Simulation summary

1. KIn2TiBr6 (space group P-1): r2SCAN+U+rVV10 mean electron mass 3.60 m_e
2. NiGaGe (space group R-3m, rhombohedral): r²SCAN absorption of a small sphere in water (400 to 700 nm) 12 μm²/μm³, absorption of a small sphere in water (700 to 1350 nm) 6.5 μm²/μm³
3. ZrTi2NiPd3As4 (space group Pm, monoclinic): r²SCAN nearest neighbours (Ni–As) 2.38 Å, nearest neighbours (Pd–As) 2.42 Å, nearest neighbours (Ti–As) 2.52 Å, nearest neighbours (Zr–As) 2.68 Å
4. La5Co2 (space group C2/c, monoclinic): r²SCAN states at the Fermi level 0.80 per eV per atom